tetragonal AsSc2Zr in I-4, No. 82 by r²SCAN -> density 5.07 g/cm³, energy above competing phases 6 meV/atom, cohesive energy 4.98 eV/atom, states at Fermi level 0.83 per eV per atom
tetragonal AcLaO2 in P4/mmm, No. 123 by r²SCAN -> density 9.09 g/cm³, energy above competing phases 144 meV/atom, cohesive energy 6.19 eV/atom, states at Fermi level 0.51 per eV per atom
hexagonal AgAuGe2Sr2 in P-6m2, No. 187 by r²SCAN -> density 6.74 g/cm³, energy above competing phases 36 meV/atom, cohesive energy 3.54 eV/atom, states at Fermi level 0.59 per eV per atom
monoclinic phosphorus oxynitride in Cc, No. 9 by r²SCAN -> density 2.69 g/cm³, energy above competing phases -53 meV/atom, cohesive energy 4.95 eV/atom
SCl4 in Cmmm by r²SCAN+rVV10 -> density 2.55 g/cm³, energy above competing phases 221 meV/atom, cohesive energy 1.79 eV/atom
orthorhombic AuCa in Cmcm, No. 63 by r²SCAN+rVV10 -> density 7.95 g/cm³, energy above competing phases -41 meV/atom, cohesive energy 3.82 eV/atom, states at Fermi level 0.63 per eV per atom
rhombohedral N4NaScZr2 in R-3m, No. 166 by r²SCAN -> density 5.07 g/cm³, energy above competing phases 1 meV/atom, cohesive energy 6.20 eV/atom
monoclinic Cl2F2Te in C2/c, No. 15 by r²SCAN+D4 -> density 3.24 g/cm³, energy above competing phases 67 meV/atom
Pb2TiO4 in I4/mmm by r²SCAN -> density 8.90 g/cm³, cohesive energy 5.17 eV/atom
trigonal CdMo2Ti3 in P-3m1, No. 164 by r²SCAN -> density 7.55 g/cm³, energy above competing phases 91 meV/atom, cohesive energy 4.43 eV/atom, states at Fermi level 0.86 per eV per atom
MgSb2O4 in P42/mbc by r²SCAN+rVV10 -> density 5.22 g/cm³, cohesive energy 4.64 eV/atom [experiment: density 5.09 g/cm³]
orthorhombic B7ReY3 in Cmcm, No. 63 by r²SCAN+rVV10 -> density 6.74 g/cm³, energy above competing phases -27 meV/atom, cohesive energy 6.61 eV/atom, states at Fermi level 0.30 per eV per atom
monoclinic Ca2NbO6Sc in P21/c, No. 14 by r²SCAN -> density 4.28 g/cm³, energy above competing phases -25 meV/atom, cohesive energy 6.59 eV/atom
NaBa4Zn2Ga3Bi in P-6m2 by r²SCAN -> density 5.62 g/cm³, cohesive energy 2.61 eV/atom, states at Fermi level 0.206 per eV per atom
rhombohedral Br2InNa in R-3m, No. 166 by r²SCAN+rVV10 -> density 4.09 g/cm³, energy above competing phases 51 meV/atom, cohesive energy 2.91 eV/atom
TmTe2 in P4/nmm by r²SCAN+rVV10 -> density 8.39 g/cm³, energy above competing phases 77 meV/atom, states at Fermi level 0.15 per eV per atom
cubic BeFe2Si in Fm-3m, No. 225 by GGA-PBE -> density 6.31 g/cm³, energy above competing phases -17 meV/atom, cohesive energy 4.92 eV/atom, states at Fermi level 0.81 per eV per atom
hexagonal AsGeK in P63mc, No. 186 by r²SCAN -> density 3.79 g/cm³, energy above competing phases 34 meV/atom, cohesive energy 2.93 eV/atom
trigonal CCaF4Zr2 in P-3m1, No. 164 by r²SCAN+rVV10 -> density 4.80 g/cm³, energy above competing phases 125 meV/atom, cohesive energy 6.25 eV/atom, states at Fermi level 0.17 per eV per atom
Tl3BiCu2Te4 in C2/m by r²SCAN+rVV10 -> density 8.19 g/cm³, cohesive energy 3.01 eV/atom
hexagonal BBiHf2 in P-6m2, No. 187 by r²SCAN+rVV10 -> density 12.25 g/cm³, cohesive energy 5.76 eV/atom, states at Fermi level 0.366 per eV per atom
Be5CN2 in I-4m2 by r²SCAN -> density 2.59 g/cm³, energy above competing phases 110 meV/atom, cohesive energy 5.28 eV/atom
hexagonal NOs4Re3 in P-6m2, No. 187 by r²SCAN -> density 21.09 g/cm³, energy above competing phases 51 meV/atom, cohesive energy 7.53 eV/atom, states at Fermi level 0.53 per eV per atom
cubic Te7Y in Pm-3m, No. 221 by GGA-PBE -> density 6.19 g/cm³, energy above competing phases 205 meV/atom, cohesive energy 2.90 eV/atom, states at Fermi level 0.66 per eV per atom
tetragonal BaFN6Na in I4/mcm, No. 140 by r²SCAN+rVV10 -> density 3.05 g/cm³, cohesive energy 4.47 eV/atom
tetragonal BaFGeZn in P4/nmm, No. 129 by r²SCAN+rVV10 -> density 5.74 g/cm³, energy above competing phases 80 meV/atom, cohesive energy 4.01 eV/atom, states at Fermi level 0.28 per eV per atom
rhombohedral HgK4Sb2 in R-3m, No. 166 by r²SCAN+rVV10 -> density 3.28 g/cm³, energy above competing phases -37 meV/atom, cohesive energy 1.98 eV/atom
HfMo2 in Fd-3m by r²SCAN -> density 11.42 g/cm³, energy above competing phases -111 meV/atom, states at Fermi level 0.47 per eV per atom [experiment: HfMo2 (phase not stated): density 11.5 g/cm³ (approximate)]
V3Te4 in C2/m by r²SCAN+rVV10 -> density 6.59 g/cm³, energy above competing phases 0 meV/atom, cohesive energy 4.14 eV/atom, states at Fermi level 0.18 per eV per atom
wurtzstannite copper zinc silicon selenide by r²SCAN -> density 5.27 g/cm³, cohesive energy 3.49 eV/atom [experiment: density 5.25 g/cm³ (orthorhombic wurtz-stannite, calculated from X-ray cell)]
orthorhombic potassium triselenide in Cmc21, No. 36 by r²SCAN -> density 3.38 g/cm³, energy above competing phases -30 meV/atom, cohesive energy 2.81 eV/atom [experiment: density 3.31 g/cm³ (directly measured, not X-ray density)]
orthorhombic As2PdSr in Cmcm, No. 63 by r²SCAN+rVV10 -> density 5.99 g/cm³, energy above competing phases -3 meV/atom, cohesive energy 4.02 eV/atom, states at Fermi level 0.05 per eV per atom